B3LYP-D4/C-PCM with no outer waters gives [YCl(H₂O)₇]²⁺(aq) (dodecahedral, singlet) an oxygen–hydrogen bond length for the most positive hydrogen of 0.970 Å, a ZPE correction of 444.8 kJ mol⁻¹ and a CN(Y) of 8.